Simulation summary

compound; theory; Poisson's ratio (Hill average); longitudinal speed of sound in a polycrystal [km/s]; transverse speed of sound in a polycrystal [km/s]; elastic Debye temperature [K]
ullmannite-type IrBiTe; PBEsol; 0.262; 4.172; 2.368; 275.2